Calculated properties

monoclinic HfO2 (P21/c), interstitial Co, charge +2, spin 1/2, about Ci symmetry, nucleus: O with 4 Hf at 2.17 to 2.23 Å, 3.1 Å from the atom with the most spin, mean of 2 alike / r2SCAN on HSE06 geometries / quadrupole coupling eQVzz/h of ¹⁷O -0.59 MHz / net spin on the atom (in its Voronoi cell) 0.001 electrons